a (310)-oriented ordered Sn0.025Ge0.625Si0.35 surface [P-4] was studied in r²SCAN (remark: may be polar), where its surface energy γ equals 1.34 J m⁻².
Within r²SCAN, a (221)-oriented cubic TiAl3 surface is found to have a surface energy γ of 1.39 J m⁻².
Within r²SCAN, a (110)-oriented Zr8O3N2 surface [C2/m] is found to have a surface energy γ of 1.85 J m⁻².
Within r²SCAN, a (10-1)-oriented PbB2O4 surface [P2/c] is found to have a surface energy γ of 0.13 J m⁻².
Within GGA-PBEsol, a (111)-oriented A15 Mo3Ir surface is found to have a surface energy γ of 3.23 J m⁻².
Within r²SCAN, the (001) surface of MgZnSnO4 [P4122] is found to have a surface energy γ of 1.29 J m⁻².
a (21-30)-oriented La6PdGa2 surface [P-62m] was studied in r²SCAN, where its surface energy γ equals 0.89 J m⁻².
The (311) surface of Sr2HfGeO6 [Fm-3m] was studied in r²SCAN, where its surface energy γ equals 1.43 J m⁻².
a (123)-oriented AgCuZnGeSe4 surface [I-4] was studied in r²SCAN (remark: may be polar), where its surface energy γ equals 0.47 J m⁻².
Within r2SCAN+rVV10, the (100) surface of Ca4P2O [I-42d] (remark: may be polar) is found to have a surface energy γ of 1.01 J m⁻².
Within r²SCAN, the (100) surface of LiCd2AlTe4 [I-4] is found to have a surface energy γ of 0.49 J m⁻².
Within r²SCAN, the (001) surface of Sc17RuTaMo2O36 [P1] (remark: may be polar) is found to have a surface energy γ of 0.92 J m⁻².
a (101)-oriented AgBiF4 surface [P4/mmm] was studied in r²SCAN, where its surface energy γ equals 0.34 J m⁻².
a (10-1)-oriented Co2SiP surface [P21/m] (non-spin-polarized) was studied in r²SCAN, where its surface energy γ equals 2.24 J m⁻².
a (001)-oriented K2Nb5O8 surface [P4/mmm] was studied in r²SCAN, where its surface energy γ equals 0.48 J m⁻².
a (10-10)-oriented Zn2GeO4 surface [R-3] was studied in r²SCAN, where its surface energy γ equals 1.12 J m⁻².
Within r2SCAN+rVV10, the (110) surface of W2Fe2GaSb [I-42d] (no spin) is found to have a surface energy γ of 2.84 J m⁻².
Within r²SCAN, a (10-11)-oriented LiCuZnTe2 surface [P3m1] (remark: may be polar) is found to have a surface energy γ of 0.22 J m⁻².
Within r²SCAN, the (11-20) surface of LaLu(CN2)3 [R3c] is found to have a surface energy γ of 0.61 J m⁻².
The (01-12) surface of KBa7Sb3Te3 [R3] was studied in r2SCAN+rVV10 (remark: may be polar), where its surface energy γ equals 0.64 J m⁻².
The (211) surface of Ca2Ru2O7 [Fd-3m] was studied in r2SCAN+rVV10 (remark: may be polar), where its surface energy γ equals 1.69 J m⁻².
a (100)-oriented Li2HgAl2S5 surface [C2] was studied in r²SCAN, where its surface energy γ equals 0.49 J m⁻².
The (101) surface of MgRhP [Pnma] was studied in r²SCAN, where its surface energy γ equals 1.09 J m⁻².
a (10-10)-oriented Na2CrO4 surface [R-3] (non-spin-polarized) was studied in r2SCAN+U (remark: perhaps lowered by a distortion), where its surface energy γ equals 0.34 J m⁻².
a (11-20)-oriented Co3NiSi4 surface [R3] (non-spin-polarized) was studied in r²SCAN, where its surface energy γ equals 1.84 J m⁻².
Within r²SCAN, a (102)-oriented CsAlSb4 surface [Pnma] (remark: perhaps lowered by a distortion) is found to have a surface energy γ of 0.46 J m⁻².
a (21-30)-oriented wurtzite ZnTe surface was studied in r²SCAN, where its surface energy γ equals 0.28 J m⁻². Experiment gives ZnTe (F-43m) a surface energy of 0.56 J/m² ((110) face, fracture energy, fracture experiments).
a (011)-oriented LiCd2AlSiP4 surface [C2] was studied in r²SCAN, where its surface energy γ equals 0.81 J m⁻².
Within r²SCAN, the (101) surface of PbZn8Be23Te32 [P-42m] is found to have a surface energy γ of 0.31 J m⁻².
Within r²SCAN, a (102)-oriented ordered Hf0.5Zr0.5O2 surface [P21] is found to have a surface energy γ of 1.53 J m⁻².
The (100) surface of TaPt2 [Pnma] was studied in r²SCAN, where its surface energy γ equals 2.22 J m⁻².
Within r²SCAN, the (110) surface of Pd3Au3Zn2Al4 [Immm] is found to have a surface energy γ of 1.22 J m⁻².